Calculated properties

1. CaLaPd5P2 (P4/mmm): DFT (r2SCAN) imaginary part of the interband dielectric function at 3 eV 9.3, imaginary part of the interband dielectric function at 5 eV 6.6
2. Hg₃GeTe₂F₆ (C2/m, no. 12): r2SCAN+rVV10 E_hull 0.0 meV/atom, cohesive energy 3.10 eV per atom, density 7.44 g/cm^3, spin-orbit-corrected formation energy per atom -1.712 eV per atom
3. Ti₂Ta₃W (P1̄, no. 2): DFT (r2SCAN) Ti 3d orbital occupancy per atom 2.8, titanium 3d band centre (filled states only, Fermi level at zero) -1.42 eV, Ta 5d orbital occupancy per atom 4.1, tantalum 5d band centre (filled states only, Fermi level at zero) -1.77 eV, W 5d orbital occupancy per atom 5.2, tungsten 5d band centre (filled states only, Fermi level at zero) -1.90 eV
4. MgAs₂Se₄ (R3̄m, no. 166): r2SCAN+rVV10 absolute value of eQV_zz/h at the arsenic nucleus 1.49 MHz, highest As NQR frequency 0.747 MHz